ScCl3* + H* → ScCl2* + HCl* on Al3Sc(111) (Al/Sc termination) | optB88-vdW//rev-vdW-DF2 (remark: the same calculation in rev-vdW-DF2 missed its lab check; no saddle, and the path may rise further) | barrier along the proposed path, relative to the separately adsorbed reactants: 2.55 eV